First-principles data

crystal  system  theory  remark  log10 θ_eq of the intact molecule at 250 °C, neglecting reactions
bare TiN(100)  Mo(CO)6 adsorbed on a full inhibitor layer of 1,3-dimethylimidazol-2-ylidene (bound by IMe → C5H7N2* + ½ H2; 3.4 per nm²), 1.78 nm² cell, gas at 10 Pa  transition-state theory on r²SCAN+rVV10  not checked against measurements; its electronic state is in doubt; the adsorbed precursor is ionized, so this holds only at about one per cell; with estimated vibrations  -5.2